compound  symmetry  system  theory  remark  Voronoi spin population of the atom [electrons]
zinc-blende SiGe  F-43m  Ag on Si's site, an ordered alloy, charge 0, spin 1/2, about Cs symmetry, nucleus: Ge with 3 Si at 2.35 to 2.40 Å and 1 Ag at 2.51 Å, 4.02 Å from the atom with the most spin  DD-PBE0 on HSE06 geometries  not the lowest state that a search found; not HSE06's ground state; may be spin-contaminated; sensitive to the k-mesh  -0.151